Calculated properties

At the r2SCAN+rVV10 level, a free-standing (101) film of 6 cation layers cut from anatase (I41/amd) TiO2 (2×1 cell, bare, doped with 2 Dy for Ti and 1 O vacancy per 39 Å² cell, dopants in the middle layers) (remark: not checked against measurements) shows a mean change on doping in the bond vectors of cation layer 1 (counted from the surface, mean of both faces) of 0.05 Å, a mean change on doping in the bond vectors of cation layer 2 (counted from the surface, mean of both faces) of 0.19 Å and a mean change on doping in the bond vectors of cation layer 3 (counted from the surface, mean of both faces) of 0.52 Å.
According to optB88-vdW//rev-vdW-DF2, the reaction Ir(EtCp)(chd)* → Ir(cyclo[C(CHCH3)CHCHCHCH])(chd)* + H* on Ir(211) precovered with 5.5 H per nm² (1.82 nm² cell, chd: 1,3-cyclohexadiene) (remark: the same calculation in rev-vdW-DF2 missed its lab check on clean surfaces' barriers; an adsorbate's ring lies on the surface, and has nearly left its metal) has an activation barrier from the adsorbed reactant of 0.84 eV.
At the DFT (r2SCAN) level, Al on Zr's site next to C on O's site in HfZrO4 [Pc] (polar orthorhombic phase, Hf and Zr in alternate (001) planes, charge +3, at a 3-fold site of O, C1 symmetry, atom: the defect's C, with 2 O and 1 Al as neighbours) shows a single-atom (Einstein) wavenumber (stiffest axis, with all other atoms held) of 1128 cm-1, a single-atom (Einstein) wavenumber (middle axis, with all other atoms held) of 1048 cm-1 and a single-atom (Einstein) wavenumber (softest axis, with all other atoms held) of 519 cm-1.
According to DFT (r2SCAN), the hydrogen-niobium pair (H_i–Nb_Hf) in baddeleyite-type hafnium oxide (net spin 1 μB at charge +1 and 0 μB at charge 0, in a metastable form at charge +1) (remark: a lower electronic state was found; one vibration describes it poorly; the host also self-traps holes; from an extrapolated curve; such barriers missed their lab check, and real ones can be far lower) has a classical capture barrier from the configuration-coordinate curves (hole capture at charge 0) of 0.01 eV.
According to transition-state theory on HSE06-D3(BJ)//r2SCAN+rVV10 with a ωB97M-V cluster correction, the reaction N-H* + W(NtBu)2(NMe2)2 → N-W(NtBu)(NHtBu)(NMe2)2* (addition across a double bond) on β-Si3N4(0001) with respective NH2 and NH surface densities of 6.0 and 6.0 nm⁻² (1.50 nm² cell) (remark: not checked against measurements) has a log10 of the rate constant of crossing the barrier in s⁻¹ (from the adsorbed state, 100 °C) of -12.2, a log10 of the rate constant of crossing the barrier in s⁻¹ (from the adsorbed state, 200 °C) of -6.9, a log10 of the rate constant of crossing the barrier in s⁻¹ (from the adsorbed state, 300 °C) of -3.5 and a log10 of the rate constant of crossing the barrier in s⁻¹ (from the adsorbed state, 400 °C) of -1.1.
According to rev-vdW-DF2//r2SCAN+rVV10, OH adsorbed on hydroxylated α-Al2O3(0001), with 5.1 terminal OH and 5.1 bridging OH per nm² (coverage 0.73 per nm², reacted: OH2 (with H from the surface, on Al)) (remark: not checked against measurements; other products may be lower) has a reactive adsorption energy from the gas (negative if exothermic) of -1.61 eV.
According to r2SCAN+rVV10, the reaction O-AlMe(OiPr)* + H2 → O-AlH(OiPr)* + CH4 (co-reactant's ligand exchange; following O-H* + AlMe2(OiPr) → O-AlMe(OiPr)* + CH4; the grafted Al is bonded to one O and one OH of the surface) on α-cristobalite SiO2(101) with 4.9 single silanols per nm² (1.63 nm² cell) (remark: charges from the smooth valence density) has a Bader charge of the reacting Al atom at the transition state of 2.47 e and a Bader charge of the reacting C atom at the transition state of -0.42 e.
At the rev-vdW-DF2 level, the band of the symmetric Si-H stretch of SiH3 bonded to Si (one mode per cell) at the reacting site after the step Si2H6(g) → Si2H5* + H* (at an adatom and the nearest rest atom (bare Si and bare Si)) on clean Si(111)-2×2 with adatoms (1.5 nm² cell) (remark: not checked against measurements; the product may have lower forms) shows an infrared intensity (per cell, field normal to the surface) of 0.4 km/mol.
At the r2SCAN molecular dynamics level, the recoil ejection of O from the surface of fluorinated bixbyite Y2O3(111), 3.1 bridge-bonded F per nm² (kick along the outward normal to the O atom, which has 3 O-Y bonds to the surface and lies 0.55 Å below the highest atom, 1.94 nm² cell at 0 K) (remark: not checked against measurements; from the kinematics of one elastic head-on hit from behind, so not a sputtering threshold) shows a minimum He ion energy to give the threshold recoil of 16.3 eV, a minimum Ne ion energy to give the threshold recoil of 10.6 eV, a minimum Ar ion energy to give the threshold recoil of 12.8 eV, a minimum Kr ion energy to give the threshold recoil of 19.4 eV, a minimum Xe ion energy to give the threshold recoil of 26.9 eV and a minimum electron energy to give the threshold recoil of 71.1 keV.
According to DFT (r2SCAN), Al_Ga at the Ga core of the 30° Shockley partial dislocation in gallium arsenide (GaAs) [No. 216] (Burgers vector 1/6⟨112⟩, line along ⟨110⟩, glide plane (111), core structure: glide set, with its core atoms paired along the line, one defect per 16.0 Å of line) has a distance from Al to its nearest atom (in the bulk, charge 0) of 2.45 Å, a Löwdin charge of Al (in the bulk, charge 0) of 0.36 e and a relaxation volume (in the bulk, charge 0) of 0.3 Å³.
At the hybrid DFT (HSE06) level, lead incorporated on the gallium sublattice (Pb_Ga) in alpha-gallium nitride (charge 0, spin 1/2, about C3v symmetry, nucleus: Ga with 4 N at 1.92 to 1.95 Å, 1.92 Å from the atom with the most spin, mean of 3 alike) (remark: the isotropic part lacks core polarization) shows a principal ⁶⁹Ga hyperfine value (smallest in size) of -19.8 MHz, a principal ⁶⁹Ga hyperfine value (middle in size) of -21.6 MHz and a principal ⁶⁹Ga hyperfine value (largest in size) of -22.3 MHz.
According to rev-vdW-DF2, the band of the Al-N stretch of NH bonded to Al and Hf (mixed with the bend of NH bonded to Al and Hf; twist of NH2 bonded to Al and Hf; one mode per cell) at the reacting site before the step N-H* + N-Hf(NH2)3* → (N)2Hf(NH2)2* + NH3 (earlier: HfCl4 binds at N-H and loses Cl as HCl, then NH3 replaces the grafted group's Cl with NH2, releasing HCl (three times)) on AlN(10-10) passivated with one NH2 group on every outermost Al and one H atom on every outermost N (0.9 nm² cell) has a harmonic wavenumber of 800 cm-1.
According to rev-vdW-DF2, N2H4 adsorbed on a (211) rhodium surface already carrying 1.7 acetylacetonate groups per square nanometer (1.78 nm² cell, acac: acetylacetonate) has a shortest bond from adsorbate N to surface Rh of 2.13 Å, a longest N-H bond length within the adsorbate of 1.04 Å and a N-N bond length within the adsorbate of 1.48 Å.
According to PW6B95-D3(BJ)//ωB97X-D3(BJ), oxygen atom transfer between Ir(CH2CHCH2)(CO)2 and N2O to give IrO(CH2CHCH2)(CO)2 and N2 in the gas phase (remark: the same calculation in ωB97M-V missed its lab check on activation energies; a far lower saddle may exist) has a transition-state enthalpy at 298 K (relative to the separated reactants, singlet path, step 2 of 2) of 184.3 kJ/mol.
According to r2SCAN+rVV10, an isolated Pt adatom on Ta(110) under 3% biaxial tensile strain (remark: not checked against measurements; the program warned about an electronic state) has a hopping diffusion barrier in the easiest direction of 0.700 eV.
At the rev-vdW-DF2 level, CF2O adsorbed on Pt(111) (remark: this method missed its lab check on binding energies) shows a harmonic free energy of adsorption at 10 Pa (200 °C) of 0.87 eV, a harmonic free energy of adsorption at 10 Pa (300 °C) of 1.08 eV and a harmonic free energy of adsorption at 10 Pa (400 °C) of 1.28 eV.